{"compound": "BaPt2Al2", "space_group": "#67", "system": "mercury atom occupying an aluminum lattice site (4-fold site), substituted fraction x = 1/12", "method": "r2SCAN+SOC", "remark": "doubtful: it includes the strain energy of another functional's geometry", "substitution energy [eV]": 0.9}
{"compound": "PdAgF4", "system": "(100) film, about 11 Å thick ({110} on the underlying tetragonal axes)", "method": "DFT-r2SCAN", "computed band gap [eV]": 0.0}
{"compound": "SrMg2Cu2Sn2", "space_group": "#166", "method": "TM", "density of states within about 0.2 eV of the Fermi level [states/eV per atom]": 0.238}
{"compound": "MgHfZn", "system": "(100) surface slab, ~8 Å thick", "method": "WC", "density of states within about 0.2 eV of the Fermi level [states/eV per atom]": 0.715}
{"compound": "thortveitite-type In2Ge2O7", "system": "cobalt atom occupying a germanium lattice site, substituted fraction x = 1/8", "method": "DFT-r2SCAN", "lattice constant a [Å]": 6.655, "lattice constant b [Å]": 8.860, "lattice constant c [Å]": 4.958, "mean distance from the doped site to its 4 nearest neighbours [Å]": 1.778, "change in volume per atom [%]": 0.076}
{"compound": "VMoSb4", "space_group": "#8", "system": "arsenic atom occupying an antimony lattice site (next to 2 Mo, 3 Sb and 1 V), substituted fraction x = 1/24", "method": "DFT-r2SCAN", "density of states within about 0.4 eV of the Fermi level [states/eV per atom]": 0.475}
{"compound": "InSnO3", "space_group": "#162", "method": "DFT-PBEsol", "energy of formation [eV/atom]": -1.5}
{"compound": "HfZr3N2", "space_group": "Cmmm", "system": "neutral N vacancy (site 1 of 3), 24-atom cell", "method": "DFT-r2SCAN", "density of states within about 0.4 eV of the Fermi level [states/eV per atom]": 0.540}
{"compound": "ZrNCl", "system": "oxygen atom occupying a nitrogen lattice site in a sheet, substituted fraction x = 1/8", "method": "DFT-r2SCAN", "remark": "doubtful", "net spin moment of the cell [μB]": 0.333, "largest spin moment on one atom [μB]": 0.025}
{"compound": "SrZnOTe", "space_group": "P63mc", "method": "DFT-r2SCAN", "hole mass (harmonic mean over directions) [m_e]": 0.346}
{"compound": "Mg2PdBi", "space_group": "#123", "system": "(110) slab, 7.0 Å thick layer", "method": "r2SCAN+SOC", "surface energy [J/m2]": 0.6}
{"compound": "LaPtPdAl2", "space_group": "#129", "system": "neutral aluminum vacancy (5-fold site), 30-atom supercell", "method": "DFT-HSE06", "density of states within about 0.4 eV of the Fermi level [states/eV per atom]": 0.508}
{"compound": "Sn3GeSi2", "space_group": "#8", "system": "(010) slab, H-terminated 8.5 Å slab", "method": "HISS", "computed smallest direct gap [eV]": 1.859}
{"compound": "RuPtNi2Al2", "space_group": "#99", "system": "(110) slab, 7.9 Å thick layer", "method": "r2SCAN+rVV10", "surface energy [J/m2]": 2.2}
{"compound": "V3Cr2Ru", "space_group": "#123", "system": "(110) slab, 4.1 Å thick layer", "method": "DFT-PBEsol", "density of states within about 0.2 eV of the Fermi level [states/eV per atom]": 1.579}
{"compound": "SrSi2", "space_group": "#166", "system": "europium atom occupying a strontium lattice site, substituted fraction x = 1/8", "method": "DFT-PBEsol", "lattice constant a [Å]": 3.930, "lattice constant c [Å]": 31.23, "mean distance from the doped site to its 7 nearest neighbours [Å]": 3.131, "change in volume per atom [%]": -1.101}